PBEsol gives AlCaLaO4 (I4mm) a heat of formation of -3.32 eV/atom. PBEsol predicts that CSi5 (I-4m2) has a heat of formation of 0.23 eV/atom.